| formula | space group | system | functional | remark | result |
|---|---|---|---|---|---|
| lautite (CuAsS) | - | (100) surface plane | r²SCAN | - | adsorption energy of O by r2SCAN 1.598 eV; adsorption energy of OOH by r2SCAN 4.18 eV; adsorption energy of O less that of OOH by r2SCAN -2.58 eV |
| CaCuN | P4_2/mmc, #131 | - | r²SCAN | - | bulk modulus 103 GPa |
| TaFe2B2 | I4/mmm, #139 | (112) surface plane | r²SCAN | - | adsorption energy of F by r2SCAN -1.606 eV |
| Sr2BeO3 | C2/c, #15 | - | r²SCAN | - | shear modulus 45 GPa; Young's modulus 114 GPa |
| Ag2InBS4 | I-4 | - | HSEsol | - | net magnetic moment 0.00 μB/atom |
| DyZnPO | R-3m, #166 | (0001) surface plane | r²SCAN | 4f levels left out | ionization energy 4.36 eV |
| MgSiAsP | I2_12_12_1, #24 | - | HSE06 with spin-orbit coupling where it matters, averaged at 300 K, over all directions | - | mean hole mass in HSE06 0.45 mₑ |
| NaSnF5 | C2/c, #15 | - | HSE | - | calculated band gap 6.94 eV |
| Ag8Cd4FeSn3Se12S4 | Cm, #8 | - | r²SCANh | - | formation energy -0.43 eV/atom |
| Tl2BiSbTe4 | P2/m, #10 | - | HSE | - | calculated band gap 0.46 eV |
| Y5Si4 | P2_1/c, #14 | - | r²SCAN | - | elongation of the equilibrium shape 1.05; flatness of the equilibrium shape 1.042; share of the equilibrium shape on its main form of face 18 %; mean surface energy of the equilibrium shape 1.24 J/m²; formation energy of a 5 nm particle -0.608 eV per atom; sphericity of the equilibrium shape 0.96 |
| Ba16Hf7RuO32 | P4/mmm, #123 | - | GGA-PBEsol | - | density 7.43 g/cm³; energy above competing phases 2 meV/atom |
| Sc3Mg3In2 | P4/mmm, #123 | - | r²SCAN | - | formation energy -0.29 eV/atom |
| Hf5ZrN3 | C2/m, #12 | (010) surface plane | r²SCAN | - | surface energy 2.34 J/m2 |
| Y6Co2In | Immm, #71 | - | r²SCAN | - | surface energy of the lowest termination of the easiest face 0.99 J/m² |
| L21 Ni2NbGa | - | (331) surface plane, NSP calculation | r²SCAN | - | work function 4.66 eV |